Relaxed structures from a DFT study of Al(C2H5)(acac) adsorbed on Al/Cu-terminated θ-CuAl2(101)

They can include metastable forms and reference structures, such as a clean host or a free molecule. Learned potentials proposed many of the starting structures, and made any amorphous part.

A slab (Al65C7Cu32H12O2), relaxed in rev-vdW-DF2 with the first 40 atoms held:
118
Lattice="14.366 0 0 -5.9777 13.0633 0 0 0 25" pbc="T T F"
Al 4.841 0.175 6
Al 9.481 1.808 6
Al -0.245 3.441 6
Al 4.395 5.074 6
Al 9.035 6.707 6
Al -0.691 8.339 6
Al 3.949 9.972 6
Al 8.589 11.605 6
Cu 0.677 1.055 6.348
Cu 5.317 2.688 6.348
Cu 9.958 4.321 6.348
Cu 0.232 5.954 6.348
Cu 4.872 7.587 6.348
Cu 9.512 9.22 6.348
Cu -0.214 10.852 6.348
Cu 4.426 12.485 6.348
Al 12.49 0.901 6.696
Al 2.764 2.534 6.696
Al 7.404 4.167 6.696
Al -2.322 5.8 6.696
Al 2.318 7.433 6.696
Al 6.958 9.066 6.696
Al -2.768 10.699 6.696
Al 1.872 12.332 6.696
Al 7.045 1.556 7.896
Al 11.685 3.189 7.896
Al 1.959 4.822 7.896
Al 6.599 6.455 7.896
Al -3.127 8.088 7.896
Al 1.513 9.721 7.896
Al 6.153 11.353 7.896
Al -3.573 12.986 7.896
Cu 4.492 1.402 8.244
Cu 9.132 3.035 8.244
Cu -0.594 4.668 8.244
Cu 4.046 6.301 8.244
Cu 8.686 7.934 8.244
Cu -1.04 9.567 8.244
Cu 3.6 11.2 8.244
Cu 8.24 12.833 8.244
Al 10.046 0.635 8.623
Al 0.319 2.278 8.595
Al 4.948 3.92 8.577
Al 9.579 5.539 8.597
Al -0.149 7.175 8.582
Al 4.472 8.805 8.576
Al 9.131 10.453 8.584
Al -0.562 12.076 8.57
Al 6.926 9.004 9.683
Al -2.79 10.653 9.742
Al 12.49 0.874 9.751
Al 2.757 2.491 9.756
Al 7.383 4.11 9.767
Al -2.352 5.767 9.765
Al 2.29 7.367 9.764
Al 1.85 12.279 9.771
Cu 3.652 0.117 10.145
Cu -1.467 3.391 10.126
Cu 7.82 6.633 10.149
Cu -1.93 8.266 10.142
Cu 2.727 9.885 10.142
Cu 8.289 1.725 10.151
Cu 3.178 4.979 10.154
Cu 7.409 11.529 10.232
Al 5.746 1.534 10.507
Al 10.35 3.195 10.487
Al 0.635 4.793 10.502
Al 5.271 6.373 10.502
Al 0.182 9.684 10.507
Al 4.794 11.355 10.519
Al -4.876 12.928 10.5
Al 9.799 8.193 10.594
Al 0.188 2.234 11.6
Al 9.505 5.511 11.646
Al 4.358 8.671 11.625
Al -0.581 12.039 11.612
Al 9.997 0.614 11.715
Al 4.851 3.814 11.689
Al -0.243 7.102 11.652
Cu 6.414 10.031 11.883
Cu 12.035 2.046 11.995
Cu 2.34 3.562 12.027
Cu 6.975 5.22 12.034
Cu -2.782 6.912 12.029
Cu 1.862 8.489 12.034
Al 8.949 10.548 12.033
Cu -3.041 11.787 11.972
Cu 7.476 0.349 12.05
Al 6.934 7.71 12.335
Al -2.819 9.4 12.315
Al 1.897 11.005 12.348
Al 6.652 12.757 12.334
Al 7.412 2.844 12.356
Al 12.03 4.521 12.353
Al 2.294 6.089 12.359
Al 2.514 1.164 12.565
O 8.743 11.361 13.76
C 7.557 12.155 14.137
Al -3.896 11.819 14.232
O 1.829 0.606 14.275
H 6.368 10.361 14.468
C 13.873 0.366 14.819
C 0.65 1.082 14.873
H 1.195 3.153 14.867
C 6.65 11.284 15
H 13.018 0.819 15.329
H 5.724 11.824 15.253
C 0.827 2.387 15.572
H -3.329 10.034 15.933
H 7.157 11 15.94
C -3.22 11.133 15.942
H -0.119 2.733 16.006
H -2.131 11.318 15.979
H 1.58 2.298 16.372
H -4.98 11.513 17.204
C -3.9 11.727 17.187
H -3.79 12.822 17.228
H -3.474 11.324 18.12

A slab (Al65C7Cu32H12O2), relaxed in rev-vdW-DF2 with the first 40 atoms held:
118
Lattice="14.366 0 0 -5.9777 13.0633 0 0 0 25" pbc="T T F"
Al 4.841 0.175 6
Al 9.481 1.808 6
Al -0.245 3.441 6
Al 4.395 5.074 6
Al 9.035 6.707 6
Al -0.691 8.339 6
Al 3.949 9.972 6
Al 8.589 11.605 6
Cu 0.677 1.055 6.348
Cu 5.317 2.688 6.348
Cu 9.958 4.321 6.348
Cu 0.232 5.954 6.348
Cu 4.872 7.587 6.348
Cu 9.512 9.22 6.348
Cu -0.214 10.852 6.348
Cu 4.426 12.485 6.348
Al 12.49 0.901 6.696
Al 2.764 2.534 6.696
Al 7.404 4.167 6.696
Al -2.322 5.8 6.696
Al 2.318 7.433 6.696
Al 6.958 9.066 6.696
Al -2.768 10.699 6.696
Al 1.872 12.332 6.696
Al 7.045 1.556 7.896
Al 11.685 3.189 7.896
Al 1.959 4.822 7.896
Al 6.599 6.455 7.896
Al -3.127 8.088 7.896
Al 1.513 9.721 7.896
Al 6.153 11.353 7.896
Al -3.573 12.986 7.896
Cu 4.492 1.402 8.244
Cu 9.132 3.035 8.244
Cu -0.594 4.668 8.244
Cu 4.046 6.301 8.244
Cu 8.686 7.934 8.244
Cu -1.04 9.567 8.244
Cu 3.6 11.2 8.244
Cu 8.24 12.833 8.244
Al 10.046 0.635 8.623
Al 0.319 2.278 8.595
Al 4.949 3.92 8.577
Al 9.579 5.54 8.597
Al -0.149 7.175 8.582
Al 4.472 8.805 8.576
Al 9.128 10.453 8.584
Al -0.561 12.076 8.57
Al 6.926 9.004 9.684
Al -2.791 10.651 9.735
Al 12.489 0.873 9.752
Al 2.757 2.493 9.754
Al 7.383 4.11 9.767
Al -2.352 5.766 9.765
Al 2.289 7.368 9.764
Al 1.851 12.279 9.773
Cu 3.652 0.118 10.143
Cu -1.467 3.391 10.126
Cu 7.82 6.633 10.149
Cu -1.93 8.265 10.141
Cu 2.726 9.886 10.143
Cu 8.289 1.725 10.152
Cu 3.178 4.98 10.154
Cu 7.408 11.53 10.233
Al 5.747 1.534 10.507
Al 10.351 3.194 10.488
Al 0.634 4.794 10.502
Al 5.271 6.375 10.502
Al 0.181 9.686 10.508
Al 4.795 11.356 10.521
Al -4.878 12.928 10.499
Al 9.799 8.192 10.595
Al 0.188 2.234 11.602
Al 9.506 5.51 11.646
Al 4.358 8.672 11.626
Al -0.583 12.04 11.618
Al 9.999 0.613 11.716
Al 4.851 3.814 11.689
Al -0.242 7.103 11.653
Cu 6.415 10.032 11.885
Cu 12.037 2.046 11.997
Cu 2.339 3.564 12.026
Cu 6.975 5.221 12.034
Cu -2.782 6.912 12.03
Cu 1.861 8.491 12.035
Al 8.95 10.545 12.032
Cu -3.043 11.784 11.959
Cu 7.476 0.349 12.052
Al 6.934 7.711 12.335
Al -2.815 9.4 12.313
Al 6.664 12.76 12.34
Al 7.412 2.844 12.357
Al 12.031 4.521 12.354
Al 2.295 6.09 12.36
Al 1.895 11.005 12.351
Al 2.52 1.165 12.553
O 8.751 11.354 13.764
C 7.569 12.154 14.144
Al -3.889 11.813 14.22
O 1.843 0.601 14.26
H 6.373 10.365 14.472
C 13.895 0.359 14.832
C 0.673 1.074 14.878
H 1.224 3.143 14.879
C 6.661 11.284 15.006
H -1.08 10.773 15.185
H 5.738 11.827 15.265
H 13.045 0.811 15.354
C 0.861 2.374 15.582
H 7.171 10.995 15.943
C -3.123 11.148 15.899
H -1.3 12.379 15.895
H -0.08 2.72 16.028
H -3.393 10.084 16.017
C -1.598 11.322 15.989
H 1.623 2.278 16.374
H -3.619 11.681 16.731
H -1.193 10.954 16.945

A slab (Al65C7Cu32H12O2), relaxed in rev-vdW-DF2 with the first 40 atoms held:
118
Lattice="14.366 0 0 -5.9777 13.0633 0 0 0 25" pbc="T T F"
Al 4.841 0.175 6
Al 9.481 1.808 6
Al -0.245 3.441 6
Al 4.395 5.074 6
Al 9.035 6.707 6
Al -0.691 8.339 6
Al 3.949 9.972 6
Al 8.589 11.605 6
Cu 0.677 1.055 6.348
Cu 5.317 2.688 6.348
Cu 9.958 4.321 6.348
Cu 0.232 5.954 6.348
Cu 4.872 7.587 6.348
Cu 9.512 9.22 6.348
Cu -0.214 10.852 6.348
Cu 4.426 12.485 6.348
Al 12.49 0.901 6.696
Al 2.764 2.534 6.696
Al 7.404 4.167 6.696
Al -2.322 5.8 6.696
Al 2.318 7.433 6.696
Al 6.958 9.066 6.696
Al -2.768 10.699 6.696
Al 1.872 12.332 6.696
Al 7.045 1.556 7.896
Al 11.685 3.189 7.896
Al 1.959 4.822 7.896
Al 6.599 6.455 7.896
Al -3.127 8.088 7.896
Al 1.513 9.721 7.896
Al 6.153 11.353 7.896
Al -3.573 12.986 7.896
Cu 4.492 1.402 8.244
Cu 9.132 3.035 8.244
Cu -0.594 4.668 8.244
Cu 4.046 6.301 8.244
Cu 8.686 7.934 8.244
Cu -1.04 9.567 8.244
Cu 3.6 11.2 8.244
Cu 8.24 12.833 8.244
Al 10.043 0.634 8.616
Al 0.33 2.286 8.588
Al 4.944 3.916 8.586
Al 9.585 5.533 8.592
Al -0.136 7.172 8.585
Al 4.517 8.801 8.594
Al 9.116 10.45 8.589
Al -0.578 12.08 8.577
Al 12.489 0.881 9.717
Al -2.806 10.674 9.741
Al 2.756 2.483 9.77
Al 7.383 4.108 9.768
Al -2.346 5.768 9.755
Al 2.299 7.367 9.769
Al 6.935 9.039 9.835
Al 1.852 12.272 9.769
Cu 3.639 0.103 10.146
Cu 8.277 1.724 10.143
Cu -1.451 3.387 10.126
Cu 7.825 6.629 10.132
Cu -1.91 8.264 10.122
Cu 2.735 9.883 10.14
Cu 3.178 4.981 10.153
Cu 7.399 11.522 10.244
Al 5.729 1.523 10.506
Al 10.344 3.211 10.485
Al 0.638 4.785 10.506
Al 5.271 6.382 10.475
Al 0.191 9.675 10.505
Al 4.836 11.283 10.538
Al -4.9 12.911 10.522
Al 9.859 8.149 10.576
Al 9.973 0.609 11.649
Al 0.212 2.21 11.625
Al 4.407 8.697 11.609
Al -0.612 12.016 11.612
Al 4.866 3.83 11.666
Al 9.511 5.523 11.651
Al -0.228 7.105 11.656
Al 9.065 10.411 11.845
Cu 7.454 0.336 12.037
Cu 12.031 2.048 11.965
Cu 2.339 3.593 12.046
Cu 6.985 5.211 12.032
Cu -2.755 6.913 12.024
Cu 1.884 8.495 12.034
Cu -3.106 11.825 12.064
Cu 6.454 10.12 12.176
Al 12.038 4.524 12.339
Al 6.87 7.667 12.319
Al -2.63 9.431 12.265
Al 6.536 12.749 12.286
Al 2.694 1.19 12.368
Al 7.402 2.83 12.352
Al 2.301 6.102 12.36
Al 1.881 10.998 12.356
O 8.788 10.727 13.656
C 7.346 10.732 13.968
Al -4.24 11.861 14.264
C 6.898 12.128 14.322
H 5.851 12.17 14.652
O 0.61 0.127 14.804
C 13.676 0.111 14.836
H -0.919 2.237 14.879
H 7.478 8.765 14.886
H -1.408 10.436 15.029
C 7.1 9.772 15.121
H 11.95 1.343 15.294
H 6.024 9.69 15.334
C 13.043 1.348 15.39
H -2.684 9.258 15.389
C -2.211 10.19 15.745
C -3.223 11.331 15.869
H 7.609 10.131 16.038
H -2.724 12.243 16.245
H 13.317 1.433 16.454
H -3.988 11.08 16.629
H -1.723 9.954 16.705

A slab (Al65C7Cu32H12O2), relaxed in rev-vdW-DF2 with the first 40 atoms held:
118
Lattice="14.366 0 0 -5.9777 13.0633 0 0 0 25" pbc="T T F"
Al 4.841 0.175 6
Al 9.481 1.808 6
Al -0.245 3.441 6
Al 4.395 5.074 6
Al 9.035 6.707 6
Al -0.691 8.339 6
Al 3.949 9.972 6
Al 8.589 11.605 6
Cu 0.677 1.055 6.348
Cu 5.317 2.688 6.348
Cu 9.958 4.321 6.348
Cu 0.232 5.954 6.348
Cu 4.872 7.587 6.348
Cu 9.512 9.22 6.348
Cu -0.214 10.852 6.348
Cu 4.426 12.485 6.348
Al 12.49 0.901 6.696
Al 2.764 2.534 6.696
Al 7.404 4.167 6.696
Al -2.322 5.8 6.696
Al 2.318 7.433 6.696
Al 6.958 9.066 6.696
Al -2.768 10.699 6.696
Al 1.872 12.332 6.696
Al 7.045 1.556 7.896
Al 11.685 3.189 7.896
Al 1.959 4.822 7.896
Al 6.599 6.455 7.896
Al -3.127 8.088 7.896
Al 1.513 9.721 7.896
Al 6.153 11.353 7.896
Al -3.573 12.986 7.896
Cu 4.492 1.402 8.244
Cu 9.132 3.035 8.244
Cu -0.594 4.668 8.244
Cu 4.046 6.301 8.244
Cu 8.686 7.934 8.244
Cu -1.04 9.567 8.244
Cu 3.6 11.2 8.244
Cu 8.24 12.833 8.244
Al 10.039 0.644 8.568
Al 0.334 2.287 8.579
Al 4.945 3.91 8.585
Al 9.594 5.535 8.589
Al -0.143 7.179 8.573
Al 4.522 8.812 8.599
Al 9.133 10.451 8.591
Al -0.564 12.061 8.617
Al 12.479 0.89 9.719
Al 2.296 7.364 9.724
Al 2.756 2.466 9.771
Al 7.38 4.118 9.752
Al -2.334 5.757 9.763
Al 6.947 9.027 9.84
Al -2.791 10.652 9.757
Al 1.869 12.287 9.783
Cu 8.253 1.745 10.116
Cu -1.435 3.372 10.129
Cu 3.192 4.973 10.146
Cu 7.834 6.616 10.129
Cu -1.897 8.262 10.145
Cu 3.667 0.087 10.164
Cu 2.757 9.898 10.191
Cu 7.385 11.547 10.231
Al 5.754 1.494 10.526
Al 10.366 3.228 10.475
Al 0.641 4.766 10.508
Al 5.296 6.365 10.489
Al 9.917 8.049 10.511
Al 0.176 9.708 10.529
Al 4.867 11.268 10.463
Al -4.87 12.96 10.514
Al 9.989 0.673 11.459
Al 4.884 3.813 11.646
Al -0.221 7.088 11.636
Al 4.437 8.664 11.612
Al 9.124 10.383 11.611
Al 0.22 2.192 11.684
Al 9.515 5.499 11.675
Al -0.569 12.02 11.704
Cu 12.071 2.029 11.986
Cu 2.344 3.596 12.038
Cu 6.997 5.208 12.035
Cu -2.74 6.882 12.036
Cu 1.874 8.46 11.961
Cu -3.135 11.773 12.045
Cu 7.557 0.341 12.086
Cu 6.564 10.124 12.175
Al 7.425 2.834 12.346
Al 2.311 6.092 12.337
Al 6.96 7.678 12.324
Al -2.736 9.382 12.349
Al 6.406 12.707 12.344
Al 2.766 1.212 12.353
Al 12.062 4.5 12.356
Al 2.002 10.997 12.383
O 3.076 11.117 13.942
O 5.613 12.224 13.947
Al 3.841 12.818 13.986
C 6.086 10.817 14.087
C 5.045 9.935 14.634
C 3.699 10.047 14.616
H 8.105 11.501 14.568
H 1.963 8.779 14.653
C 7.316 10.857 14.987
H 7.738 9.847 15.098
H 5.432 9.062 15.168
C 2.739 9.167 15.338
H 9.822 1.798 15.499
C 9.436 0.77 15.621
H 8.339 0.871 15.703
H 3.256 8.312 15.793
H 7.053 11.244 15.989
H 2.219 9.733 16.129
H 11.12 0.035 16.819
C 10.024 0.119 16.883
H 3.653 12.165 17.041
H 9.792 0.699 17.791
